DFT results

Compound	Symmetry	System	Theory	Remark	Result
NaZn4As3	R-3m	-	DFT (PBEsol)	-	density of states within about 0.2 eV of the Fermi level 0.061 states/eV per atom
CdMg₇O₈	P3m1	-	DFT (PBEsol)	-	formation energy -2.44 eV per atom
NbO₄Sr₂	I4/mmm	at 5 GPa	DFT (PBEsol)	-	calculated band gap 0.00 eV
MgZrIrCu	F-43m	-	PET-OMat-S (machine-learned potential)	-	bulk modulus 132 GPa
N₄ScV₃	Cmmm	-	DFT (PBEsol)	without LO-TO splitting	highest zone-center phonon frequency 679 cm⁻¹
AlAuS₂	R3̄m	-	MACE-MPA-0+D3(BJ) (machine-learned potential)	without LO-TO splitting	highest zone-center phonon frequency 437 cm⁻¹
Fe₄MoSc	F4̄3m	-	r2SCAN meta-GGA	doubtful	density of states within about 0.2 eV of the Fermi level 1.093 states/eV per atom; spin polarisation near the Fermi level 43.96 %; largest spin moment on one atom 2.536 μB
CsSbTe2	R-3m	-	PET-OMAD-S+D3(BJ) (machine-learned potential)	-	lowest optical phonon at the zone centre (negative if imaginary) 50.69 cm⁻¹
AgBaMg₂Zn	I4mm	-	DFT (PBEsol)	-	volume 25.3 Å³ per atom
WAu	Cmme	-	HSE06 hybrid DFT	-	lowest optical phonon at the zone centre (negative if imaginary) -35.43 cm⁻¹
AlAuNiZr	P6̄m2	-	DFT-LDA	-	density of states within about 0.2 eV of the Fermi level 0.494 states/eV per atom
Al₂Ir₆Zn₃Zr	Immm	ε_biax = +1.5% in the (100) plane	OFR2	-	calculated band gap 0.00 eV
MoSn₂Te₈W	P3m1	-	r²SCAN+rVV10	-	density 7.525 g/cm³; mean distance to the nearest neighbour 2.881 Å; lattice constant a 3.641 Å; lattice constant c 29.56 Å; mean distance from the Te site to its 3 nearest neighbours 2.882 Å
CaS₃Sn₂SrTe	Pm	-	DFT (PBEsol)	without LO-TO splitting	highest zone-center phonon frequency 235 cm⁻¹
I₃KRb₂	P3̄m1	-	DFT (PBEsol)	-	volume 46.7 Å³ per atom
La2PtRhP2	P-6m2	-	r2SCAN meta-GGA	-	density of states within about 0.2 eV of the Fermi level 0.297 states/eV per atom; Drude plasma energy (mean over directions) 3.390 eV; Drude plasma energy (in the basal plane) 4.119 eV; Drude plasma energy (along c) 0.732 eV; resistivity times mean free path, ρλ (mean over directions) 25.96 10⁻¹⁶ Ω m²; resistivity times mean free path, ρλ (in the basal plane) 17.61 10⁻¹⁶ Ω m²
T′-phase lanthanum cuprate	-	ε_biax = +1% in the (110) plane	HISS	-	lowest optical phonon at the zone centre (negative if imaginary) 121.8 cm⁻¹
L12 Co₃Ta	-	ε_biax = +0.8% in the (111) plane	PBEsol+DMFT	-	calculated band gap 0.00 eV
Na₂TeO₄ (sodium tellurate)	I4/mmm	-	DFT (PBEsol)	-	static dielectric constant 60.4
ilmenite zinc metastannate	-	+2.4% strain applied along the [0001] axis	HSE06 hybrid DFT	-	lowest optical phonon at the zone centre (negative if imaginary) 106.9 cm⁻¹
HfNb2TiC4	P2/m	-	TM	-	density of states within about 0.2 eV of the Fermi level 0.312 states/eV per atom
GeZr2O6	Cm	-	DFT (PBEsol)	doubtful	hole mass (harmonic mean over directions) 2.585 m_e
BiInO₂Y₆	Fm3̄m	-	TPSS	-	density of states within about 0.4 eV of the Fermi level 0.847 states/eV per atom; energy of mixing from Y3InO and Y3BiO in the Pm-3m structure 2.963 meV/atom
B₄Hf₃	Immm	-	r²SCAN+D3(BJ)-ATM	-	volume 11.5 Å³ per atom
Ti2TaNbN4	P3m1	-	WC	doubtful: it includes the strain energy of another functional's geometry	formation energy -1.19 eV per atom
Ca2PdSn	P4/mmm	-	r2SCAN meta-GGA	-	density 5.141 g/cm³; mean distance to the nearest neighbour 3.117 Å; lattice constant a 3.459 Å; lattice constant c 8.240 Å; mean distance from the Pd site to its 8 nearest neighbours 3.030 Å
Al₆Ca₂Zn	C2/m	-	DFT-LDA	-	density of states within about 0.2 eV of the Fermi level 0.372 states/eV per atom
La3SnO	Imm2	-	r2SCAN meta-GGA	-	formation energy -1.64 eV per atom
Ti2Pt2S3Se5	Pm	+2.25% uniaxial strain along [001], other dimensions held	optB86b-vdW	-	density of states within about 0.4 eV of the Fermi level 0.302 states/eV per atom
AgAlS₄Si	I4̄	-	PET-MAD-S 1.6+D3(BJ) (machine-learned potential)	-	shear modulus (Hill average) 22.30 GPa; Young's modulus (Hill average) 57.22 GPa; elastic constant C11 64.34 GPa; elastic constant C12 26.48 GPa; elastic constant C13 38.11 GPa; elastic constant C33 62.24 GPa
HO₂PbV	P4/mmm	-	DFT (PBEsol)	not the ground state; doubtful	volume 11.4 Å³ per atom
CuTa₃W₂	P4/mmm	-	r2SCAN meta-GGA	-	density of states within about 0.2 eV of the Fermi level 0.923 states/eV per atom